First-principles data

We ran r2SCAN+rVV10 on CdSnP$_{2}$ chalcopyrite (T = 300 K) and found that its 3rd-order/2nd-order force ratio in percent for thermal displacements with classical statistics is 18, its percentage contribution of four-phonon processes to the scattering of heat-carrying phonons is 18 and its tunnelling contribution as a percentage of thermal conductivity is 1.